First-principles data

Calculations on P on Si's site next to interstitial O in 4H-SiC (P63mc) (4H polytype, charge -1, on the Si site with 4 C at 1.88 to 1.89 Å) with r²SCAN (remark: such values missed their lab check) yield an initial-state C 1s binding-energy shift from the perfect crystal (mean over 2 atoms 1.9 Å from the defect's centre, the lower in value of 2 sorts there) of -0.17 eV, an initial-state C 1s binding-energy shift from the perfect crystal (one atom 1.9 Å from the defect's centre, the higher in value of 2 sorts there) of -0.13 eV, an initial-state Si 2p binding-energy shift from the perfect crystal (mean over 3 atoms 2.3 Å from the defect's centre) of -0.26 eV, an initial-state C 1s binding-energy shift from the perfect crystal (one atom 2.8 Å from the defect's centre) of 0.11 eV, an initial-state C 1s binding-energy shift from the perfect crystal (mean over 3 atoms 2.9 Å from the defect's centre) of -0.98 eV and an initial-state Si 2p binding-energy shift from the perfect crystal (mean over 4 atoms 3.3 Å from the defect's centre) of -0.36 eV.